{"formula": "Mo(N(CH3)2)4 adsorbed on Mo(110) precovered with 9.1 NH per nm²", "case": "A = 1.75 nm²", "xc": "optB88-vdW//rev-vdW-DF2", "remark": "the same calculation in rev-vdW-DF2 missed its lab check on clean surfaces; the layer rearranges into a higher form than its reference, and a lower one may exist", "ΔE_ads (negative for stable adsorption) [eV]": -1.28}
{"formula": "adsorption structure of H2O on bare, non-hydroxylated m-ZrO2(-111)", "case": "non-dissociative adsorption, θ = 0.75 nm⁻²", "xc": "HSE06-D3//r²SCAN+rVV10", "remark": "at best metastable, as a reacted form is lower in r2SCAN+rVV10", "binding energy to the surface (negative if bound) [eV]": -1.27}
{"formula": "BF3 adsorbed on hydroxylated α-Al2O3(0001), with 15.3 bridging OH per nm²", "case": "coverage 0.73 per nm², intact", "xc": "rev-vdW-DF2//r²SCAN+rVV10", "remark": "not checked against measurements", "binding energy to the surface (negative if bound) [eV]": -1.41}
{"formula": "AlF2I adsorbed on the Al-terminated Al3Ti(110) surface", "xc": "RPBE//rev-vdW-DF2", "remark": "the same calculation in rev-vdW-DF2 missed its lab check", "ΔE_ads (negative for stable adsorption) [eV]": -1.53, "reaction energy to form it from solid aluminum and gaseous HF, HI and H2 [eV]": -4.76}
{"formula": "GaEt3 adsorbed on fluorinated wurtzite ZnO(10-10), with 11.9 F per nm²", "case": "non-dissociative adsorption, θ = 0.75 nm⁻²", "xc": "ωB97M-V//r²SCAN+rVV10", "remark": "not checked against measurements; partly dissociated, with a bond stretched by over 18%; the surface is metastable, as it has a lower form; at best metastable, as a reacted form is lower in r2SCAN+rVV10; a bond of the surface opens", "binding energy to the surface (negative if bound) [eV]": -1.20}
{"formula": "AlCl3 adsorbed on silanol-terminated α-quartz SiO2(0001), 9.7 geminal Si–OH nm⁻²", "case": "non-dissociative adsorption, θ = 0.70 nm⁻²", "xc": "HSE06-D3//r²SCAN+rVV10", "remark": "the same calculation in r2SCAN+rVV10 missed its lab check; counts from the monomer, though the vapour can be largely dimers", "binding energy to the surface (negative if bound) [eV]": -1.68}
{"formula": "AlMe2Cl adsorbed on amorphous HfO2 with 6.7 F per nm²", "case": "coverage 0.84 per nm², intact", "xc": "RPA+rSE@PBEsol//r²SCAN+rVV10", "remark": "not checked against measurements; one small patch, and a learned potential made the glass; counts from the monomer, though the vapour can be largely dimers; the surface is metastable, as it has a lower form", "binding energy to the surface (negative if bound) [eV]": -1.99}
{"formula": "benzotriazole adsorbed on Co(0001), with a full layer of H in fcc hollows", "case": "coverage 1.19 per nm², intact", "xc": "rev-vdW-DF2", "remark": "not checked against measurements", "binding energy to the surface (negative if bound) [eV]": -0.65}
{"formula": "H2 adsorption on Ge(100)-2×1 with a single Cl on each atom of every dimer", "case": "non-dissociative adsorption, θ = 0.78 nm⁻²", "xc": "RPBE-D3//r²SCAN+rVV10", "remark": "not checked against measurements", "binding energy to the surface (negative if bound) [eV]": -0.05}
{"formula": "CO adsorbed on Cl-precovered Rh(111) with 3.0 Cl atoms per nm²", "case": "A = 1.01 nm²", "xc": "rev-vdW-DF2", "remark": "this method missed its lab check on clean surfaces", "ΔE_ads (negative for stable adsorption) [eV]": -2.09, "coverage-induced change in adsorption energy from the clean surface (positive if weaker) [eV]": 0.01}
{"formula": "MoO2Cl2 on the fluorinated β-Ga2O3(010) surface carrying 2.9 terminal and 8.7 bridging F atoms per nm²", "case": "non-dissociative adsorption, θ = 0.73 nm⁻²", "xc": "r²SCAN+rVV10", "remark": "not checked against measurements; the surface is metastable, as it has a lower form", "binding energy to the surface (negative if bound) [eV]": -1.75}
{"formula": "ZnCl2 on am-InGaZnO4 with a surface OH concentration of 6.9×10¹⁴ cm⁻²", "case": "non-dissociative adsorption, θ = 0.86 nm⁻²", "xc": "HSE06-D3//r²SCAN+rVV10", "remark": "not checked against measurements; one small patch, and a learned potential made the glass; the surface is metastable, as it has a lower form; a bond of the surface opens", "binding energy to the surface (negative if bound) [eV]": -2.25}